| crystal | system | theory | remark | result |
|---|---|---|---|---|
| gaseous Zr(OMe)4 | name: tetramethoxozirconium | ωB97M-V//ωB97X-D3(BJ) | - | ΔE for cation relaxation from the neutral equilibrium structure -0.66 eV |
| gaseous W(NtBu)2(NMe2)2 | name: bis(tert-butylimido)bis(dimethylamido)tungsten (BTBMW) | ωB97M-V//ωB97X-D3(BJ) | - | ΔE for cation relaxation from the neutral equilibrium structure -0.10 eV |
| gaseous SnMeCl2 | name: dichloro(methyl)tin | ωB97M-V//ωB97X-D3(BJ) | - | ΔE for cation relaxation from the neutral equilibrium structure -1.01 eV; E(anion, optimized) − E(anion, neutral geometry) -0.68 eV |
| gaseous GeHMe | name: hydrido(methyl)germanium | ωB97M-V//ωB97X-D3(BJ) | - | ΔE for cation relaxation from the neutral equilibrium structure -0.41 eV; E(anion, optimized) − E(anion, neutral geometry) -0.05 eV |
| gaseous TaF5(CO) | name: carbonylpentafluorotantalum | ωB97M-V//ωB97X-D3(BJ) | - | E(cation, rearranged minimum) − E(cation, neutral geometry) -2.88 eV; E(anion, optimized) − E(anion, neutral geometry) -1.32 eV |
| gaseous AsF3 | name: arsenic trifluoride | ωB97M-V//ωB97X-D3(BJ) | - | ΔE for cation relaxation from the neutral equilibrium structure -0.47 eV |
| gaseous SiF2(NH2) | name: amidodifluorosilicon | ωB97M-V//ωB97X-D3(BJ) | - | ΔE for cation relaxation from the neutral equilibrium structure -1.41 eV; E(anion, optimized) − E(anion, neutral geometry) -0.78 eV |
| gaseous PtOCl | name: chlorooxoplatinum | ωB97M-V//ωB97X-D3(BJ) | a ground state's spin is unsure; spin-contaminated | ΔE for cation relaxation from the neutral equilibrium structure -0.14 eV; E(anion, optimized) − E(anion, neutral geometry) -0.56 eV |
| gaseous In(C5Me5)Me2 | name: dimethyl(pentamethylcyclopentadienyl)indium | ωB97M-V//ωB97X-D3(BJ) | - | ΔE for cation relaxation from the neutral equilibrium structure -0.54 eV |
| gaseous V(OiPr)2 | name: diisopropoxovanadium | ωB97M-V//ωB97X-D3(BJ) | - | ΔE for cation relaxation from the neutral equilibrium structure -0.24 eV; E(anion, optimized) − E(anion, neutral geometry) -0.03 eV |
| gaseous Mo(CO)3(NH3) | name: amminetricarbonylmolybdenum | ωB97M-V//ωB97X-D3(BJ) | - | ΔE for cation relaxation from the neutral equilibrium structure -0.38 eV; E(anion, optimized) − E(anion, neutral geometry) -0.08 eV |
| gaseous BBr3(CO) | name: tribromo(carbonyl)boron | ωB97M-V//ωB97X-D3(BJ) | - | ΔE for cation relaxation from the neutral equilibrium structure -0.41 eV; E(anion, optimized) − E(anion, neutral geometry) -1.11 eV |
| gaseous Ru(MeCp)H | name: hydrido(methylcyclopentadienyl)ruthenium | ωB97M-V//ωB97X-D3(BJ) | - | ΔE for cation relaxation from the neutral equilibrium structure -0.35 eV |
| gaseous PH2Ph | name: phenylphosphine | ωB97M-V//ωB97X-D3(BJ) | - | ΔE for cation relaxation from the neutral equilibrium structure -0.89 eV |
| gaseous MoCp(allyl)(CO) | name: (allyl)(carbonyl)(cyclopentadienyl)molybdenum | ωB97M-V//ωB97X-D3(BJ) | a ground state's spin is unsure | ΔE for cation relaxation from the neutral equilibrium structure -0.64 eV; E(anion, optimized) − E(anion, neutral geometry) -0.27 eV |
| gaseous ZrF3(NMe2) | name: (dimethylamido)trifluorozirconium | ωB97M-V//ωB97X-D3(BJ) | - | ΔE for cation relaxation from the neutral equilibrium structure -0.61 eV |
| gaseous SeO2Br2 | name: dibromodioxoselenium | ωB97M-V//ωB97X-D3(BJ) | the ion is at best metastable | ΔE for cation relaxation from the neutral equilibrium structure -0.68 eV |
| gaseous cyclohexanone | - | ωB97M-V//ωB97X-D3(BJ) | - | ΔE for cation relaxation from the neutral equilibrium structure -0.12 eV |
| gaseous TeMeBr | name: bromo(methyl)tellurium | ωB97M-V//ωB97X-D3(BJ) | - | ΔE for cation relaxation from the neutral equilibrium structure -0.05 eV; E(anion, optimized) − E(anion, neutral geometry) -1.06 eV |
| gaseous AlMe2(PH3) | name: dimethyl(phosphine)aluminium | ωB97M-V//ωB97X-D3(BJ) | - | ΔE for cation relaxation from the neutral equilibrium structure -0.79 eV; E(anion, optimized) − E(anion, neutral geometry) -0.35 eV |
| gaseous C2F5Br | name: bromopentafluoroethane | ωB97M-V//ωB97X-D3(BJ) | - | ΔE for cation relaxation from the neutral equilibrium structure -0.44 eV |
| gaseous Sn(iPr)(NMe2)2 | name: bis(dimethylamido)(isopropyl)tin | ωB97M-V//ωB97X-D3(BJ) | - | ΔE for cation relaxation from the neutral equilibrium structure -0.76 eV; E(anion, optimized) − E(anion, neutral geometry) -0.57 eV |
| gaseous AlH2(NHtBu) | name: (tert-butylamido)dihydridoaluminium | ωB97M-V//ωB97X-D3(BJ) | - | ΔE for cation relaxation from the neutral equilibrium structure -0.50 eV |
| gaseous SiFI3 | name: fluorotriiodosilane | ωB97M-V//ωB97X-D3(BJ) | - | ΔE for cation relaxation from the neutral equilibrium structure -0.40 eV; E(anion, optimized) − E(anion, neutral geometry) -1.14 eV |